Calculated properties

Fe14MnCo [I4/mmm]
functional: r²SCAN
net spin moment: 2.4 μB per atom

monoclinic Zr2VS4Te2 [Cm], +4.5% shear strain between [010] and [001]
functional: r2SCAN+D3(BJ)
net spin moment: 0.1 μB per atom

Fe3CuN [Pm-3m]
functional: rSCAN
net spin moment: 1.6 μB per atom

tetragonal NdPd2Sn2 [I4/mmm], on the lattice of NdPd2Ge2
functional: mBEEF
net spin moment: 0.7 μB per atom

Co4FePtNi12 [P-1], -2% uniaxial strain along [100]
functional: HSE06
net spin moment: 1.2 μB per atom

fcc NpH2, +1.6% biaxial strain in the (001) plane
functional: TASK
remark: not the ground state
net spin moment: 1.5 μB per atom

tetragonal RuTiTaO6 [P4_2nm]
functional: GGA-PBEsol
net spin moment: 0.1 μB per atom

trigonal KCrTeO6 [P312], at 5 GPa
functional: mTASK
net spin moment: 0.1 μB per atom

IrCo8 [I4/mmm]
functional: r2SCAN-L
net spin moment: 1.6 μB per atom

rhombohedral Nb2Mn3Mo [R-3m]
functional: GGA-PBEsol
net spin moment: 0.5 μB per atom

hexagonal NbCo2 [P6_3/mmc], +0.8% biaxial strain in the (0001) plane
functional: GGA-PBEsol
net spin moment: 0.3 μB per atom

tetragonal NpBr4 [I4_1/amd], +0.75% biaxial strain in the (100) plane
functional: optB86b-vdW+U+SOC
net spin moment: 0.4 μB per atom

hexagonal U2Co3Si [P6_3/mmc], +2.4% biaxial strain in the (0001) plane
functional: LDA
net spin moment: 0.0 μB per atom

cubic FeCo3 [Pm-3m]
functional: HSE06
net spin moment: 2.1 μB per atom

triclinic Fe2As2N3Br3 [P1], on the lattice of Fe2P2N3Br3
functional: MS0
net spin moment: 0.0 μB per atom

cubic TiRhCoTl [F-43m]
functional: LDA
net spin moment: 0.2 μB per atom

hexagonal MnS2 [P6_3mc], spins parallel
functional: rev-vdW-DF2
net spin moment: 0.9 μB per atom

triclinic AuFeClBr3 [P1]
functional: r²SCAN
net spin moment: 0.0 μB per atom

V3S3Se2Te [P3m1]
functional: HSE06+D3(BJ)
net spin moment: 0.3 μB per atom

cubic MnCu3 [Pm-3m]
functional: r²SCAN
remark: not the ground state
net spin moment: 1.1 μB per atom

Fe4Co2PdNi [P4mm], at 4 GPa
functional: r²SCAN
net spin moment: 2.1 μB per atom

cubic UAs [Fm-3m]
functional: r2SCAN+SOC
net spin moment: 1.1 μB per atom

rutile VO2, +3.38% shear strain between [110] and [001]
functional: r²SCAN
net spin moment: 0.3 μB per atom

Ru5Co2Ni5 [C2/m], on the lattice of Fe5Co2Ni5
functional: GGA-PBEsol
net spin moment: 0.1 μB per atom